{"formula": "In2GaP3", "sg": "P3m1", "case": "-1.5% biaxial strain in the (0001) plane", "xc": "PBEsol", "theoretical smallest direct gap [eV]": 0.594}
{"formula": "rhombohedral Al2MgO6Sn", "sg": "R3", "case": "under biaxial strain of +0.5% in the (0001) plane", "xc": "rigid-ion Morse (force field)", "volume [Å³ per atom]": 9.8}
{"formula": "rhombohedral HfS8Ti3", "sg": "R-3m", "xc": "LDA", "remark": "doubtful: it includes the strain energy of another functional's geometry", "formation energy [eV per atom]": -1.57}
{"formula": "rhombohedral AlCOSc", "sg": "R-3m", "xc": "PBEsol", "formation energy [eV per atom]": -1.76}